| Formula | Symmetry | Case | Functional | Remark | Result | experiment |
|---|---|---|---|---|---|---|
| BaBe2PdTe4 | Pmmm | temperature: 300 | Boltzmann equation in PET-MAD, on a structure that the potential relaxed and DFT didn't | - | direction-averaged lattice thermal conductivity at 300 K from the phonon BTE with a machine-learning interatomic potential 5.93 W m⁻¹ K⁻¹; largest principal value of the lattice thermal conductivity tensor at 300 K (machine learning interatomic potential, phonon BTE) 8.97 W m⁻¹ K⁻¹; lowest principal lattice thermal conductivity (LTC) at 300 K from a phonon BTE calculation with a machine learning potential (MLP) 2.78 W m⁻¹ K⁻¹; κL anisotropy (max/min) at 300 K from the phonon BTE with an ML potential 3.22; directionally averaged lattice thermal conductivity κL of the isotopically pure crystal at 300 K from the phonon BTE with an ML potential 6.17 W m⁻¹ K⁻¹; mean ratio of phonon linewidth to phonon frequency at 300 K from the Boltzmann equation with MLIP force constants 0.98 % | - |
| InGaVO4F | C2/m | temperature: 300 | Boltzmann equation in PET-OMat, on a structure that the potential relaxed and DFT didn't | - | direction-averaged lattice thermal conductivity at 300 K from the phonon BTE with a machine-learning interatomic potential 7.90 W m⁻¹ K⁻¹; largest principal value of the lattice thermal conductivity tensor at 300 K (machine learning interatomic potential, phonon BTE) 15.72 W m⁻¹ K⁻¹; lowest principal lattice thermal conductivity (LTC) at 300 K from a phonon BTE calculation with a machine learning potential (MLP) 3.21 W m⁻¹ K⁻¹; κL anisotropy (max/min) at 300 K from the phonon BTE with an ML potential 4.90; directionally averaged lattice thermal conductivity κL of the isotopically pure crystal at 300 K from the phonon BTE with an ML potential 7.92 W m⁻¹ K⁻¹; mean ratio of phonon linewidth to phonon frequency at 300 K from the Boltzmann equation with MLIP force constants 1.64 % | - |
| CsGaSi₇Te₁₂ | P1 | temperature: 300 | Boltzmann equation in PET-MAD, on a structure that the potential relaxed and DFT didn't | - | direction-averaged lattice thermal conductivity at 300 K from the phonon BTE with a machine-learning interatomic potential 0.22 W m⁻¹ K⁻¹; largest principal value of the lattice thermal conductivity tensor at 300 K (machine learning interatomic potential, phonon BTE) 0.24 W m⁻¹ K⁻¹; lowest principal lattice thermal conductivity (LTC) at 300 K from a phonon BTE calculation with a machine learning potential (MLP) 0.20 W m⁻¹ K⁻¹; κL anisotropy (max/min) at 300 K from the phonon BTE with an ML potential 1.22; directionally averaged lattice thermal conductivity κL of the isotopically pure crystal at 300 K from the phonon BTE with an ML potential 0.22 W m⁻¹ K⁻¹; mean ratio of phonon linewidth to phonon frequency at 300 K from the Boltzmann equation with MLIP force constants 4.24 % | - |
| ZnBe3Te4 | P-43m | temperature: 300 | Boltzmann equation in PET-MAD, on a structure that the potential relaxed and DFT didn't | - | direction-averaged lattice thermal conductivity at 300 K from the phonon BTE with a machine-learning interatomic potential 26.85 W m⁻¹ K⁻¹; largest principal value of the lattice thermal conductivity tensor at 300 K (machine learning interatomic potential, phonon BTE) 26.85 W m⁻¹ K⁻¹; lowest principal lattice thermal conductivity (LTC) at 300 K from a phonon BTE calculation with a machine learning potential (MLP) 26.85 W m⁻¹ K⁻¹; κL anisotropy (max/min) at 300 K from the phonon BTE with an ML potential 1.00; directionally averaged lattice thermal conductivity κL of the isotopically pure crystal at 300 K from the phonon BTE with an ML potential 29.85 W m⁻¹ K⁻¹; mean ratio of phonon linewidth to phonon frequency at 300 K from the Boltzmann equation with MLIP force constants 0.51 % | - |
| Ag₂BeSnTe₄ | I4̄ | temperature: 300 | Boltzmann equation in PET-MAD, on a structure that the potential relaxed and DFT didn't | - | direction-averaged lattice thermal conductivity at 300 K from the phonon BTE with a machine-learning interatomic potential 2.77 W m⁻¹ K⁻¹; largest principal value of the lattice thermal conductivity tensor at 300 K (machine learning interatomic potential, phonon BTE) 2.81 W m⁻¹ K⁻¹; lowest principal lattice thermal conductivity (LTC) at 300 K from a phonon BTE calculation with a machine learning potential (MLP) 2.69 W m⁻¹ K⁻¹; κL anisotropy (max/min) at 300 K from the phonon BTE with an ML potential 1.05; directionally averaged lattice thermal conductivity κL of the isotopically pure crystal at 300 K from the phonon BTE with an ML potential 2.79 W m⁻¹ K⁻¹; mean ratio of phonon linewidth to phonon frequency at 300 K from the Boltzmann equation with MLIP force constants 2.24 % | - |
| chalcopyrite AgGaTe₂ | - | temperature: 300 | Boltzmann equation in PET-MAD, on a structure that the potential relaxed and DFT didn't | - | direction-averaged lattice thermal conductivity at 300 K from the phonon BTE with a machine-learning interatomic potential 2.39 W m⁻¹ K⁻¹; largest principal value of the lattice thermal conductivity tensor at 300 K (machine learning interatomic potential, phonon BTE) 2.42 W m⁻¹ K⁻¹; lowest principal lattice thermal conductivity (LTC) at 300 K from a phonon BTE calculation with a machine learning potential (MLP) 2.33 W m⁻¹ K⁻¹; κL anisotropy (max/min) at 300 K from the phonon BTE with an ML potential 1.04; directionally averaged lattice thermal conductivity κL of the isotopically pure crystal at 300 K from the phonon BTE with an ML potential 2.41 W m⁻¹ K⁻¹; mean ratio of phonon linewidth to phonon frequency at 300 K from the Boltzmann equation with MLIP force constants 2.21 % | thermal conductivity 1 W/(m K) (chalcopyrite, 300 K) |
| SiC | F4̄3m | temperature: 300, grain: 20 | Boltzmann equation in PET-MAD, on a structure that the potential relaxed and DFT didn't | - | direction-averaged lattice thermal conductivity at 300 K from the phonon BTE with a machine-learning interatomic potential 485.16 W m⁻¹ K⁻¹; largest principal value of the lattice thermal conductivity tensor at 300 K (machine learning interatomic potential, phonon BTE) 485.16 W m⁻¹ K⁻¹; lowest principal lattice thermal conductivity (LTC) at 300 K from a phonon BTE calculation with a machine learning potential (MLP) 485.16 W m⁻¹ K⁻¹; κL anisotropy (max/min) at 300 K from the phonon BTE with an ML potential 1.00; directionally averaged lattice thermal conductivity κL of the isotopically pure crystal at 300 K from the phonon BTE with an ML potential 549.89 W m⁻¹ K⁻¹; mean ratio of phonon linewidth to phonon frequency at 300 K from the Boltzmann equation with MLIP force constants 0.20 % | thermal conductivity 4.9 W/(cm K) (β) |
| ZnGeN₂ | P4̄m2 | temperature: 300, grain: 20 | Boltzmann equation in PET-MAD, on a structure that the potential relaxed and DFT didn't | - | direction-averaged lattice thermal conductivity at 300 K from the phonon BTE with a machine-learning interatomic potential 71.86 W m⁻¹ K⁻¹; largest principal value of the lattice thermal conductivity tensor at 300 K (machine learning interatomic potential, phonon BTE) 75.82 W m⁻¹ K⁻¹; lowest principal lattice thermal conductivity (LTC) at 300 K from a phonon BTE calculation with a machine learning potential (MLP) 63.93 W m⁻¹ K⁻¹; κL anisotropy (max/min) at 300 K from the phonon BTE with an ML potential 1.19; directionally averaged lattice thermal conductivity κL of the isotopically pure crystal at 300 K from the phonon BTE with an ML potential 85.67 W m⁻¹ K⁻¹; mean ratio of phonon linewidth to phonon frequency at 300 K from the Boltzmann equation with MLIP force constants 0.45 % | - |
| K₂TlAsTe₃ | P2₁3 | temperature: 300 | Boltzmann equation in PET-MAD, on a structure that the potential relaxed and DFT didn't | - | direction-averaged lattice thermal conductivity at 300 K from the phonon BTE with a machine-learning interatomic potential 0.21 W m⁻¹ K⁻¹; largest principal value of the lattice thermal conductivity tensor at 300 K (machine learning interatomic potential, phonon BTE) 0.21 W m⁻¹ K⁻¹; lowest principal lattice thermal conductivity (LTC) at 300 K from a phonon BTE calculation with a machine learning potential (MLP) 0.21 W m⁻¹ K⁻¹; κL anisotropy (max/min) at 300 K from the phonon BTE with an ML potential 1.00; directionally averaged lattice thermal conductivity κL of the isotopically pure crystal at 300 K from the phonon BTE with an ML potential 0.21 W m⁻¹ K⁻¹; mean ratio of phonon linewidth to phonon frequency at 300 K from the Boltzmann equation with MLIP force constants 7.69 % | - |
| RbHgAlSe₃ | P2₁/c | temperature: 300 | Boltzmann equation in PET-MAD, on a structure that the potential relaxed and DFT didn't | - | direction-averaged lattice thermal conductivity at 300 K from the phonon BTE with a machine-learning interatomic potential 0.30 W m⁻¹ K⁻¹; largest principal value of the lattice thermal conductivity tensor at 300 K (machine learning interatomic potential, phonon BTE) 0.50 W m⁻¹ K⁻¹; lowest principal lattice thermal conductivity (LTC) at 300 K from a phonon BTE calculation with a machine learning potential (MLP) 0.16 W m⁻¹ K⁻¹; κL anisotropy (max/min) at 300 K from the phonon BTE with an ML potential 3.11; directionally averaged lattice thermal conductivity κL of the isotopically pure crystal at 300 K from the phonon BTE with an ML potential 0.30 W m⁻¹ K⁻¹; mean ratio of phonon linewidth to phonon frequency at 300 K from the Boltzmann equation with MLIP force constants 5.10 % | - |
| CdIn₂GeP₄ | I4̄2m | temperature: 300 | Boltzmann equation in PET-MAD, on a structure that the potential relaxed and DFT didn't | - | direction-averaged lattice thermal conductivity at 300 K from the phonon BTE with a machine-learning interatomic potential 19.36 W m⁻¹ K⁻¹; largest principal value of the lattice thermal conductivity tensor at 300 K (machine learning interatomic potential, phonon BTE) 19.96 W m⁻¹ K⁻¹; lowest principal lattice thermal conductivity (LTC) at 300 K from a phonon BTE calculation with a machine learning potential (MLP) 18.16 W m⁻¹ K⁻¹; κL anisotropy (max/min) at 300 K from the phonon BTE with an ML potential 1.10; directionally averaged lattice thermal conductivity κL of the isotopically pure crystal at 300 K from the phonon BTE with an ML potential 20.07 W m⁻¹ K⁻¹; mean ratio of phonon linewidth to phonon frequency at 300 K from the Boltzmann equation with MLIP force constants 0.54 % | - |
| NaAlSi7P2 | R3m | temperature: 300 | Boltzmann equation in PET-MAD, on a structure that the potential relaxed and DFT didn't | - | direction-averaged lattice thermal conductivity at 300 K from the phonon BTE with a machine-learning interatomic potential 13.07 W m⁻¹ K⁻¹; largest principal value of the lattice thermal conductivity tensor at 300 K (machine learning interatomic potential, phonon BTE) 18.74 W m⁻¹ K⁻¹; lowest principal lattice thermal conductivity (LTC) at 300 K from a phonon BTE calculation with a machine learning potential (MLP) 1.73 W m⁻¹ K⁻¹; κL anisotropy (max/min) at 300 K from the phonon BTE with an ML potential 10.84; directionally averaged lattice thermal conductivity κL of the isotopically pure crystal at 300 K from the phonon BTE with an ML potential 13.30 W m⁻¹ K⁻¹; mean ratio of phonon linewidth to phonon frequency at 300 K from the Boltzmann equation with MLIP force constants 0.73 % | - |
| Sc2O3 | R-3c | temperature: 300 | Boltzmann equation in PET-MAD, on a structure that the potential relaxed and DFT didn't | - | direction-averaged lattice thermal conductivity at 300 K from the phonon BTE with a machine-learning interatomic potential 15.41 W m⁻¹ K⁻¹; largest principal value of the lattice thermal conductivity tensor at 300 K (machine learning interatomic potential, phonon BTE) 16.60 W m⁻¹ K⁻¹; lowest principal lattice thermal conductivity (LTC) at 300 K from a phonon BTE calculation with a machine learning potential (MLP) 14.82 W m⁻¹ K⁻¹; κL anisotropy (max/min) at 300 K from the phonon BTE with an ML potential 1.12; directionally averaged lattice thermal conductivity κL of the isotopically pure crystal at 300 K from the phonon BTE with an ML potential 15.42 W m⁻¹ K⁻¹; mean ratio of phonon linewidth to phonon frequency at 300 K from the Boltzmann equation with MLIP force constants 1.40 % | Sc2O3 (bixbyite, Ia-3): thermal conductivity 17 W/(m K) (298 K) |
| Gd2Ge2O7 | Fd-3m | temperature: 300 | Boltzmann equation in PET-OMat, on a structure that the potential relaxed and DFT didn't | without scattering by spins | direction-averaged lattice thermal conductivity at 300 K from the phonon BTE with a machine-learning interatomic potential 4.22 W m⁻¹ K⁻¹; largest principal value of the lattice thermal conductivity tensor at 300 K (machine learning interatomic potential, phonon BTE) 4.22 W m⁻¹ K⁻¹; lowest principal lattice thermal conductivity (LTC) at 300 K from a phonon BTE calculation with a machine learning potential (MLP) 4.22 W m⁻¹ K⁻¹; κL anisotropy (max/min) at 300 K from the phonon BTE with an ML potential 1.00; directionally averaged lattice thermal conductivity κL of the isotopically pure crystal at 300 K from the phonon BTE with an ML potential 4.27 W m⁻¹ K⁻¹; BTE-calculated a-axis lattice thermal conductivity κL at T = 300 K using a machine learning potential (MLP) 4.22 W m⁻¹ K⁻¹ | - |
| CuCdSi₃As₅ | P1 | temperature: 300 | Boltzmann equation in PET-MAD, on a structure that the potential relaxed and DFT didn't | - | direction-averaged lattice thermal conductivity at 300 K from the phonon BTE with a machine-learning interatomic potential 7.73 W m⁻¹ K⁻¹; largest principal value of the lattice thermal conductivity tensor at 300 K (machine learning interatomic potential, phonon BTE) 8.14 W m⁻¹ K⁻¹; lowest principal lattice thermal conductivity (LTC) at 300 K from a phonon BTE calculation with a machine learning potential (MLP) 7.40 W m⁻¹ K⁻¹; κL anisotropy (max/min) at 300 K from the phonon BTE with an ML potential 1.10; directionally averaged lattice thermal conductivity κL of the isotopically pure crystal at 300 K from the phonon BTE with an ML potential 7.84 W m⁻¹ K⁻¹; mean ratio of phonon linewidth to phonon frequency at 300 K from the Boltzmann equation with MLIP force constants 0.81 % | - |
| CaLu₂Be₂As₄ | R3̄m | temperature: 300 | Boltzmann equation in PET-MAD, on a structure that the potential relaxed and DFT didn't | - | direction-averaged lattice thermal conductivity at 300 K from the phonon BTE with a machine-learning interatomic potential 9.72 W m⁻¹ K⁻¹; largest principal value of the lattice thermal conductivity tensor at 300 K (machine learning interatomic potential, phonon BTE) 11.54 W m⁻¹ K⁻¹; lowest principal lattice thermal conductivity (LTC) at 300 K from a phonon BTE calculation with a machine learning potential (MLP) 6.10 W m⁻¹ K⁻¹; κL anisotropy (max/min) at 300 K from the phonon BTE with an ML potential 1.89; directionally averaged lattice thermal conductivity κL of the isotopically pure crystal at 300 K from the phonon BTE with an ML potential 9.78 W m⁻¹ K⁻¹; mean ratio of phonon linewidth to phonon frequency at 300 K from the Boltzmann equation with MLIP force constants 0.68 % | - |